Computed values

Task: estimate the harmonic transition-state theory on optB88-vdW//rev-vdW-DF2 result for the reaction Ru(acac)2* + O* → Ru(acac)* + CH3C(O)2CHC(CH3)O* on Ru(10-11) (acac: acetylacetonate) (remark: the same calculation in rev-vdW-DF2 missed its lab check on barriers; close to its periodic image, so may depend on the cell's size; the path may rise further; a much lower path may exist; only an estimate, as no saddle converged).
Answer: 300 °C reverse rate constant per site at unit coverages, log10(k/s⁻¹) -3.9